DFT results

ZrTi3C2Sb2 [P3m1] by r²SCAN => calculated band gap with spin-orbit coupling 0.00 eV
InAg₅Sc₆ [Cmmm] by r²SCAN => mean Bader basin volume (Sc) 12.3 Å³, mean Bader basin volume (Ag) 28.0 Å³, mean Bader basin volume (In) 30.5 Å³
Sr2Ru2GeN [Immm] by r²SCAN => energy of formation -0.5 eV/atom
Nb₂BaLi₂O₇ [C2/m] by r²SCAN => field gradient Vzz (Li) 0.199 ×10²¹ V/m², field gradient's asymmetry (Li) 0.02, quadrupole coupling size (Li) 0.192 MHz, highest NQR line (Li) 0.096 MHz, field gradient Vzz (Ba) 1.51 ×10²¹ V/m², field gradient's asymmetry (Ba) 0.43
Ga₄InRhY [P4/mmm] by r²SCAN => nearest neighbours (Rh–Ga) 2.56 Å, nearest neighbours (In–Ga) 3.05 Å, nearest neighbours (Y–Ga) 3.05 Å
PbGa2UBr8 [P2/m] by HSE06 => sizes of the largest moments within atomic spheres (U) 1.94 μB
Nb2Ni2GeSi [Pmc21] by r²SCAN => mean Bader charge (Nb) 1.13 e, mean Bader charge (Ni) -0.54 e, mean Bader charge (Ge) -0.74 e, mean Bader charge (Si) -0.45 e
Co2Se3S [C2/m] by r²SCAN+rVV10 => absorption of a small sphere in water (400 to 700 nm) 17 μm²/μm³, absorption of a small sphere in water (700 to 1350 nm) 6.9 μm²/μm³
C14H15NO3 [P21] by r²SCAN+rVV10 => nearest neighbours (C–H) 1.08 Å, nearest neighbours (C–O) 1.22 Å, nearest neighbours (C–C) 1.35 Å, nearest neighbours (C–N) 1.40 Å
SnScCo₂O₆ [R3] by r²SCAN+U => elastic constant (C15) 0.1 GPa
FeMn₃Zr₂ [Ama2] by r²SCAN => plasma frequency 1.43 eV, rms Fermi velocity 1.23 ×10⁵ m/s, resistivity times mean free path 31.9 ×10⁻¹⁶ Ω m², lowest plasma frequency 1.23 eV, highest plasma frequency 1.72 eV, resistivity times mean free path along best axis 22.7 ×10⁻¹⁶ Ω m²
Ga₃AgY₃ [C2/m] by r²SCAN => shear modulus 46.4 GPa, Young's modulus 116 GPa, Poisson ratio 0.25, density 6.11 g/cm³, hydrostatic bulk modulus 76.2 GPa, universal anisotropy index 0.14
PdCu₂TlBr₈ [P2/m] by r²SCAN+rVV10 => nearest neighbours (Cu–Br) 2.44 Å, nearest neighbours (Pd–Br) 2.48 Å, nearest neighbours (Tl–Br) 2.75 Å
MnHf3Se8 [R-3m] by r²SCAN+rVV10 => resistivity times mean free path along worst axis 214 ×10⁻¹⁶ Ω m², spin polarisation of current 60 %
sapphire (aluminum oxide) by r²SCAN => quadrupole coupling size (O) 2.39 MHz, highest NQR line (O) 0.686 MHz
Zr₂MgRb₂Te₆ [C2/m] by r²SCAN+rVV10 => field gradient Vzz (Rb) -3.90 ×10²¹ V/m², field gradient's asymmetry (Rb) 0.03, quadrupole coupling size (Rb) 12.6 MHz, highest NQR line (Rb) 6.30 MHz, field gradient Vzz (Mg) -0.33 ×10²¹ V/m², field gradient's asymmetry (Mg) 0.26